We ran PBEsol+D3(BJ) on a two-dimensional crystal of CaO4Sn3 and found that its computed direct gap E_g,dir is 2.299 eV.
When tetragonal AuBr [I41/amd] is calculated with AM05, the computed direct gap E_g,dir is 2.135 eV.